First-principles data

At the PET-OMAD-S (machine-learned potential) level, orthorhombic Pb2ScTaS6 [#51] shows an ω_max(Γ) of the simulation cell of 415.1 cm^-1 and an E − E(C2/m ordering) of 11.07 meV per atom.
According to SevenNet-0 (machine-learned potential), MnPtAgPb [P-43m] has an ω_max(Γ) of the simulation cell of 152.8 cm^-1 and an E − E(F-43m ordering) of 10.74 meV per atom.
According to rVV10, orthorhombic GeS [Pnma] has an ω_max(Γ) of the simulation cell of 309.0 cm^-1.
At the PET-OMat-S (machine-learned potential) level, Cr3NaN [P-4m2] (remark: doubtful) shows an ω_max(Γ) of the simulation cell of 585.6 cm^-1.
According to MACE-MPA-0 (machine-learned potential), tetragonal ordered LaGa0.5Al0.5O3 [#127] has an ω_max(Γ) of the simulation cell of 699.4 cm^-1 and an E − E(I4/m ordering) of 2.684 meV per atom.
At the PBE level, a freestanding sheet of CdO (on the lattice of SnO) shows an ω_max(Γ) of the simulation cell of 432.0 cm^-1.
At the PET-OMat-S (machine-learned potential) level, orthorhombic Pb3STe2 [#65] shows an ω_max(Γ) of the simulation cell of 155.0 cm^-1 and an E − E(I4/mmm ordering) of 12.92 meV per atom.
At the r2SCAN level, rhombohedral Sb [R-3m] shows an ω_max(Γ) of the simulation cell of 157.9 cm^-1.
At the SevenNet-l3i5 (machine-learned potential) level, cubic ScCoTe [#215] shows an ω_max(Γ) of the simulation cell of 278.5 cm^-1 and an E − E(F-43m ordering) of 484.7 meV per atom.
According to r2SCAN, ThZr2O6 [P-31m] has an ω_max(Γ) of the simulation cell of 693.0 cm^-1.
At the PBEsol level, SrLa [Cmmm] (on the lattice of SrEu) shows an ω_max(Γ) of the simulation cell of 94.75 cm^-1.
At the PBEsol level, tetragonal ordered SrHf0.5Ti0.5O3 [#124] shows an ω_max(Γ) of the simulation cell of 860.4 cm^-1 and an E − E(I4/m ordering) of 9.201 meV per atom.